First-principles data

r²SCAN gives Zn3Al7 in C2/m an Im ε_inter at ħω = 0.5 eV of 104, an Im ε_inter at ħω = 0.75 eV of 47, an Im ε_inter at ħω = 1 eV of 21, an Im ε_inter at ħω = 1.25 eV of 12, an Im ε_inter at ħω = 1.5 eV of 13 and an Im ε_inter at ħω = 2 eV of 40. r2SCAN+rVV10 gives CaLaBr4 in C2/c an Im ε_inter at ħω = 0.5 eV of 0.93, an Im ε_inter at ħω = 0.75 eV of 0.69, an Im ε_inter at ħω = 1 eV of 0.57, an Im ε_inter at ħω = 1.25 eV of 0.63, an Im ε_inter at ħω = 1.5 eV of 1.3 and an Im ε_inter at ħω = 2 eV of 2.7. r²SCAN predicts that Li2CaMg10 in Fmmm has an Im ε_inter at ħω = 0.5 eV of 136, an Im ε_inter at ħω = 0.75 eV of 62, an Im ε_inter at ħω = 1 eV of 34, an Im ε_inter at ħω = 1.25 eV of 28, an Im ε_inter at ħω = 1.5 eV of 21 and an Im ε_inter at ħω = 2 eV of 12. r²SCAN gives Y2PtIn3 in Pmm2 an Im ε_inter at ħω = 0.5 eV of 48, an Im ε_inter at ħω = 0.75 eV of 31, an Im ε_inter at ħω = 1 eV of 23, an Im ε_inter at ħω = 1.25 eV of 22, an Im ε_inter at ħω = 1.5 eV of 25 and an Im ε_inter at ħω = 2 eV of 21. r2SCAN+rVV10 predicts that niobium triselenide (NbSe3) in Cmcm has an Im ε_inter at ħω = 3 eV of 10 and an Im ε_inter at ħω = 5 eV of 10. r²SCAN gives TiNbRu2 in P4/mmm an Im ε_inter at ħω = 0.5 eV of 54, an Im ε_inter at ħω = 0.75 eV of 64, an Im ε_inter at ħω = 1 eV of 42, an Im ε_inter at ħω = 1.25 eV of 25, an Im ε_inter at ħω = 1.5 eV of 24 and an Im ε_inter at ħω = 2 eV of 31. r²SCAN gives Y3Mg3Ni2 in C2/m an Im ε_inter at ħω = 3 eV of 9.9 and an Im ε_inter at ħω = 5 eV of 5.2. r²SCAN predicts that Nb2VRu5B2 in P4/mbm has an Im ε_inter at ħω = 3 eV of 35 and an Im ε_inter at ħω = 5 eV of 15. r²SCAN predicts that Ca3MgAl3Ge2 in P-62m has an Im ε_inter at ħω = 0.5 eV of 16, an Im ε_inter at ħω = 0.75 eV of 17, an Im ε_inter at ħω = 1 eV of 43, an Im ε_inter at ħω = 1.25 eV of 31, an Im ε_inter at ħω = 1.5 eV of 30 and an Im ε_inter at ħω = 2 eV of 29. r²SCAN predicts that MgPd6Cu2 in P-3m1 has an Im ε_inter at ħω = 3 eV of 10 and an Im ε_inter at ħω = 5 eV of 6.1. r2SCAN+rVV10 gives Zr4SnSe8 in R-3m an Im ε_inter at ħω = 0.5 eV of 7.2, an Im ε_inter at ħω = 0.75 eV of 1.8, an Im ε_inter at ħω = 1 eV of 0.54, an Im ε_inter at ħω = 1.25 eV of 0.78, an Im ε_inter at ħω = 1.5 eV of 1.4 and an Im ε_inter at ħω = 2 eV of 8.1. r²SCAN predicts that Sr2RhAg in P2_1/m has an Im ε_inter at ħω = 0.5 eV of 35, an Im ε_inter at ħω = 0.75 eV of 29, an Im ε_inter at ħω = 1 eV of 31, an Im ε_inter at ħω = 1.25 eV of 21, an Im ε_inter at ħω = 1.5 eV of 20 and an Im ε_inter at ħω = 2 eV of 14. r²SCAN predicts that Ti4C in R-3m has an Im ε_inter at ħω = 0.5 eV of 69, an Im ε_inter at ħω = 0.75 eV of 43, an Im ε_inter at ħω = 1 eV of 34, an Im ε_inter at ħω = 1.25 eV of 25, an Im ε_inter at ħω = 1.5 eV of 20 and an Im ε_inter at ħω = 2 eV of 15. r²SCAN predicts that BaCaAu2P2 in P-3m1 has an Im ε_inter at ħω = 3 eV of 13 and an Im ε_inter at ħω = 5 eV of 8.0. r²SCAN predicts that Ir2AuZn8 in Cmmm has an Im ε_inter at ħω = 0.5 eV of 71, an Im ε_inter at ħω = 0.75 eV of 43, an Im ε_inter at ħω = 1 eV of 44, an Im ε_inter at ħω = 1.25 eV of 35, an Im ε_inter at ħω = 1.5 eV of 23 and an Im ε_inter at ħω = 2 eV of 16. r²SCAN gives Y2Pt7Al12 in P-6 an Im ε_inter at ħω = 0.5 eV of 47, an Im ε_inter at ħω = 0.75 eV of 60, an Im ε_inter at ħω = 1 eV of 49, an Im ε_inter at ħω = 1.25 eV of 32, an Im ε_inter at ħω = 1.5 eV of 24 and an Im ε_inter at ħω = 2 eV of 18.